Calculated properties

[r²SCAN] NbRhAs (space group Pnma): elastic Debye temperature θD = 364.2 K
[SevenNet-l3i5 (machine-learned potential)] monoclinic Ir2Cu2S3O3 (space group Cm): elastic Debye temperature θD = 211.6 K
[GGA-PBEsol] In2V2O7 (space group C2/m): elastic Debye temperature θD = 429.4 K
[GGA-PBEsol] monoclinic TiSiGe (space group Pm): elastic Debye temperature θD = 565.0 K
[SevenNet-0 (machine-learned potential)] orthorhombic Pt-Ag-Hg-Cu compound PtAg3HgCu3 (space group Pmmm): elastic Debye temperature θD = 194.1 K
[MACE-MPA-0 (machine-learned potential)] monoclinic CaPb2SnTe2S2 (space group P2/m): elastic Debye temperature θD = 200.0 K
[SevenNet-0 (machine-learned potential)] Zr2TeSe (space group Pmc21): elastic Debye temperature θD = 265.9 K
[PET-OMAD-S (machine-learned potential)] monoclinic tin telluride (Sn6Te5) (space group C2/m): elastic Debye temperature θD = 138.4 K
[PET-OMat-S (machine-learned potential)] rhombohedral ScInMnMoO6 (space group R3): elastic Debye temperature θD = 417.9 K
[HSE] triclinic ordered CdSi0.5Ge0.5P1.5As0.5 (space group P1): elastic Debye temperature θD = 346.2 K
[PET-OMat-S (machine-learned potential)] Ti2Rh2ZnCu (space group C2/m): elastic Debye temperature θD = 339.8 K
[GGA-PBEsol] tetragonal Zr-Ni-Cu compound ZrNi2Cu (space group I4/mmm): elastic Debye temperature θD = 397.6 K
[GGA-PBEsol] Sc3C (space group Immm) (remark: doubtful: it relaxed to a cell whose proportions differ from the given one's by over 8%): elastic Debye temperature θD = 492.0 K
[GGA-PBEsol] orthorhombic platinum tin selenide (PtSnSe) (space group Pca2_1): elastic Debye temperature θD = 288.3 K
[SevenNet-0 (machine-learned potential)] Sc5Al3Ir4Co2Ni2 (space group Pm): elastic Debye temperature θD = 235.7 K
[PET-OMat-S (machine-learned potential)] Ta11NbSe48I4 (space group P2): elastic Debye temperature θD = 107.4 K
[GGA-PBEsol] trigonal ordered InP0.75As0.25 (space group P3m1): elastic Debye temperature θD = 275.6 K
[r²SCAN] tetragonal ordered K0.25Rb0.75LiTe (space group I4mm): elastic Debye temperature θD = 184.6 K
[PET-OMat-S (machine-learned potential)] monoclinic ordered Ta0.5Nb0.5AsSe (space group C2/c): elastic Debye temperature θD = 322.2 K
[SevenNet-l3i5 (machine-learned potential)] orthorhombic ZnInPO (space group Pmc2_1): elastic Debye temperature θD = 275.3 K
[GGA-PBEsol] monoclinic francium thallium iodide (Fr2Tl3I5) (space group C2/m): elastic Debye temperature θD = 79.25 K
[GGA-PBEsol] BeSiAs2 (space group Pmn21): elastic Debye temperature θD = 454.0 K
[GGA-PBEsol] monoclinic iron bismuth hafnium oxide (FeBi2HfO6) (space group P2_1/c): elastic Debye temperature θD = 331.5 K
[GGA-PBEsol] orthorhombic ordered LaP0.2As0.8 (space group Immm): elastic Debye temperature θD = 289.1 K
[SevenNet-0 (machine-learned potential)] orthorhombic Ca-Pd-Pt-Al compound Ca2Pd5PtAl4 (space group Cmmm): elastic Debye temperature θD = 298.1 K
[SevenNet-0 (machine-learned potential)] Sr3Al3SiGeNbO14 (space group P3): elastic Debye temperature θD = 461.8 K
[GGA-PBEsol] orthorhombic scandium selenide (Sc3Se) (space group Cmcm): elastic Debye temperature θD = 388.3 K
[GGA-PBEsol] orthorhombic lanthanum yttrium nickel germanide (LaYNi2Ge4) (space group Amm2): elastic Debye temperature θD = 341.9 K
[GGA-PBEsol] tetragonal Hf-Ru-Pd-Ga compound HfRuPdGa (space group I-4m2): elastic Debye temperature θD = 327.3 K
[SOGGA] orthorhombic sodium lithium copper arsenide (NaLiCuAs) (space group Ama2): elastic Debye temperature θD = 289.2 K
[GGA-PBEsol] rhombohedral CsIBr2 (space group R-3m): elastic Debye temperature θD = 106.2 K
[PET-OMAD-S+D3(BJ) (machine-learned potential)] orthorhombic BaBiAgSSe2 (space group Cmcm): elastic Debye temperature θD = 219.1 K